Computed values

[LAK] Sr2PtH6 (space group Cmce), (110) surface, 10.3 Å film: ionization energy = 4.02 eV
[HLE17] Cd3Hg2S5 (space group Imm2), (100) surface, 8.3 Å film: ionization energy = 7.39 eV
[WC] indium gallium aluminum antimonide In2Ga2AlSb5 (space group #119), (100)-oriented surface, d_slab = 8.9 Å: ionization energy = 4.50 eV
[DFT-HSE06] cesium rhodium oxide Cs4RhO4 (space group #12), (010)-oriented surface, d_slab = 13.2 Å: ionization energy = 4.31 eV
[DFT-HSE06] Sn2Pb3SeTe4(100) surface (space group #139), d_slab = 8.9 Å: ionization energy = 4.70 eV
[DFT (LDA)] HgSe (space group Pmmn), (100) surface, 8.7 Å film: ionization energy = 5.59 eV [experiment: HgSe (F-43m): ionisation energy = 5.8 eV (photoelectric threshold)]
[vdW-DF2] ZnTl2SiTe4(100) surface (space group #121), d_slab = 8.3 Å: ionization energy = 5.63 eV
[vdW-DF-cx] yttrium scandium nitride YSc2N3 (space group #129), (100)-oriented surface, d_slab = 9.8 Å: ionization energy = 3.25 eV
[DFT (LDA)] Ge2Sb2SeTe4(010) surface (space group #8), d_slab = 8.9 Å: ionization energy = 4.82 eV
[DFT-HSE06] Rh2O3 (space group Pbcn), (010) surface, 10.3 Å film: ionization energy = 5.94 eV
[DFT-r2SCAN] Sr2HgGe (space group Fm-3m), (110) surface, 5.5 Å film: ionization energy = 2.77 eV
[DFT-HSE06] beryllium zinc sulfide BeZn4S5 (space group #160), (11-20)-oriented surface, d_slab = 5.6 Å: ionization energy = 6.79 eV
[r2SCAN+D3(BJ)-ATM] Pd2GeO6 (space group C2/m), sheet, 2 layers: ionization energy = 8.24 eV
[DFT-PBEsol] rhodium aluminum sulfide RhAl3S6 (space group #148), (11-20)-oriented surface, d_slab = 12.0 Å: ionization energy = 6.25 eV
[MGGAC] palladium chromium oxide PdCrO4 (space group #109), (110)-oriented surface, d_slab = 4.5 Å: ionization energy = 7.28 eV
[DFT-HSE06] HfTiS4 (space group P21), (100) surface, 11.6 Å film: ionization energy = 6.63 eV
[DFT (LDA)] potassium sodium vanadium selenide KNa2VSe4, (100)-oriented film, ~11 Å thick, indexed on the ordered crystal's axes: ionization energy = 5.57 eV
[HLE17] thallium indium sulfide Tl5InS4 (space group #12), 2D form, number of layers: 2: ionization energy = 5.42 eV
[DFT-HSE06] cadmium diarsenide (CdAs2) (space group #33), (100)-oriented surface, d_slab = 10.3 Å: ionization energy = 4.91 eV
[TASK] CsHgBrI2 (space group P21/m), (001) surface, 8.2 Å film: ionization energy = 6.14 eV
[r2SCAN+D3(BJ)-ATM] cadmium zinc selenide Cd2ZnSe3 (space group #44), (010)-oriented surface, d_slab = 6.3 Å: ionization energy = 5.65 eV
[vdW-DF2] Ga2SeS, neutral antisite S on the Ga sublattice (S_Ga) (next to 1 Ga, 2 S and 1 Se) in a sheet, 32-atom supercell (remark: doubtful): ionization energy = 6.00 eV
[DFT-r2SCAN] HPbOI(010) surface (space group #62), d_slab = 4.2 Å: ionization energy = 5.61 eV
[HISS+SOC] HgAsP(11-20) surface (space group #160), d_slab = 5.2 Å: ionization energy = 4.96 eV